DFT results

Within PET-OMat-S (machine-learned potential), NiCo3GeSi3 (Pm) is found to have an energy of formation of -0.43 eV/atom.

Within PET-MAD-S 1.6 (machine-learned potential), ScLa3C (Pm-3m) is found to have an energy of formation of 0.02 eV/atom.